Computed values

| Crystal | Symmetry | Case | Functional | Remark | Surface energy [J/m²] |
|---|---|---|---|---|---|
| HfAu5 | Cmmm, no. 65 | (100)-oriented surface, 13.0 Å film | r²SCAN+D3(BJ) | - | 1.46 |
| SrPd2P4 | I4/mmm, no. 139 | (100)-oriented surface, 6.9 Å film | DFT (r2SCAN) | - | 0.58 |
| Sr3Mg2Au3Sn | Amm2, no. 38 | (010)-oriented surface, 20.2 Å film | N12 | doubtful: it includes the strain energy of another functional's geometry | 0.82 |
| TiPd4 | I4/m, no. 87 | (001)-oriented surface, 7.7 Å film | DFT (PBEsol) | - | 1.93 |
| TiNi6Ge6 | P6/mmm, no. 191 | (10-11)-oriented surface, 7.5 Å film | MACE-MPA-0 (machine-learned potential) | - | 1.28 |
| WSi3C4 | Cm, no. 8 | (010)-oriented surface, 4.6 Å film | DFT (r2SCAN) | - | 2.16 |
| CuIrS2 | R-3m, no. 166 | (11-20)-oriented surface, 10.7 Å film | rev-vdW-DF2 | doubtful: it includes the strain energy of another functional's geometry | 1.19 |
| Y2PtAg | P4/mmm, no. 123 | (110)-oriented surface, 7.4 Å film | SCAN+rVV10 | doubtful: it includes the strain energy of another functional's geometry | 1.27 |
| Al5P2As2Sb | R3m, no. 160 | (11-20)-oriented surface, 8.0 Å film | hybrid DFT (HSE06) | - | 0.73 |
| LaIrAuAl5 | Imm2, no. 44 | (100)-oriented surface, 10.3 Å film | DFT (r2SCAN) | - | 1.41 |
| CaCu2As2 | P4/nmm, no. 129 | (100)-oriented surface, 6.2 Å film | DFT (r2SCAN) | - | 0.79 |
| ScNbN2 | P63/mmc | (11-20) surface, 7.6 Å film | DFT (r2SCAN) | - | 3.11 |
| NiNbP2 | P6_3/mmc, no. 194 | (10-10)-oriented surface, 11.6 Å film | hybrid DFT (HSE06) | doubtful: it includes the strain energy of another functional's geometry | 1.94 |
| Ti5Pd | P4/mmm, no. 123 | (110)-oriented surface, 6.1 Å film | HSE12s | doubtful: it includes the strain energy of another functional's geometry | 1.85 |
| Pd4Te | P-42_1c, no. 114 | (110)-oriented surface, 15.2 Å film | HISS | doubtful: it includes the strain energy of another functional's geometry | 1.24 |
| TiNb2Mo | Fm-3m, no. 225 | (110)-oriented surface, 4.5 Å film | SG4 | doubtful: it includes the strain energy of another functional's geometry | 2.41 |
| PbMn2Cl6 | P-31m | (11-20) surface, 9.7 Å film | r²SCAN+rVV10 | doubtful: it includes the strain energy of another functional's geometry | 0.36 |
| LaPdGe2 | Cmcm | (001) surface, 8.8 Å film | hybrid DFT (HSE06) | doubtful: it includes the strain energy of another functional's geometry | 0.97 |
| Cs3BAs2 | C2/c | (110) surface, 20.2 Å film | DFT (r2SCAN) | - | 0.19 |
| HfTa2Al2 | P4/mbm, no. 127 | (100)-oriented surface, 10.7 Å film | DFT (r2SCAN) | - | 2.72 |
| V2In | I4/mmm, no. 139 | (100)-oriented surface, 6.3 Å film | hybrid DFT (HSE06) | doubtful: it includes the strain energy of another functional's geometry | 2.18 |
| In2Ga3P5 | I-4m2, no. 119 | (100)-oriented surface, 5.9 Å film | DFT (r2SCAN) | - | 0.86 |
| RhCoZnAl | F-43m, no. 216 | (110)-oriented surface, 4.1 Å film | DFT (PBEsol) | - | 2.17 |
| CuBi3O6 | P2/m, no. 10 | (110)-oriented surface, 12.6 Å film | optB86b-vdW | doubtful: it includes the strain energy of another functional's geometry | 0.60 |
| GaAlAsSb | R3m | (11-20) surface, 8.4 Å film | r²SCAN+D4 | - | 0.71 |
| NiAs-type aluminum phosphide | - | (11-20)-oriented surface, 5.4 Å film | WC | doubtful: it includes the strain energy of another functional's geometry | 1.20 |
| LaY3In2 | Pmc21 | (110) surface, 4.7 Å film | hybrid DFT (HSE06) | doubtful: it includes the strain energy of another functional's geometry | 1.10 |
| ScAgGa | P-62m, no. 189 | (10-10)-oriented surface, 19.2 Å film | MACE-MPA-0 (machine-learned potential) | - | 1.17 |
| AlBP2 | Pmn2_1, no. 31 | (100)-oriented surface, 8.6 Å film | hybrid DFT (HSE06) | - | 0.63 |
| MgCdZnSe3 | P3m1, no. 156 | (11-20)-oriented surface, 6.2 Å film | DFT (r2SCAN) | - | 0.44 |
| In2Ga3PSb4 | R3m, no. 160 | (11-20)-oriented surface, 8.7 Å film | hybrid DFT (HSE06) | doubtful: it includes the strain energy of another functional's geometry | 0.36 |
| HfNb2Ga2 | P4/mbm, no. 127 | (100)-oriented surface, 10.5 Å film | vdW-DF-C09 | doubtful: it includes the strain energy of another functional's geometry | 2.88 |